DFT results

r2SCAN meta-GGA gives RhPt6Cu2 (space group P42/mnm) an average Rh Bader charge of 0.18 e, an average Pt Bader charge of -0.18 e and an average Cu Bader charge of 0.45 e.
r2SCAN meta-GGA predicts that MgCu2Zn3 (space group P63/mmc) has a shortest Cu–Zn bond length of 2.46 Å and a shortest Mg–Zn bond length of 2.69 Å.
r2SCAN meta-GGA gives CaY₂Ag₂ (space group P4/mbm, #127) a formation enthalpy of -0.21 eV per atom.
r2SCAN meta-GGA gives Zn₂(SO₃)(SO₄) (space group P1̄, #2) a shortest S–O bond length of 1.43 Å and a shortest Zn–O bond length of 1.96 Å.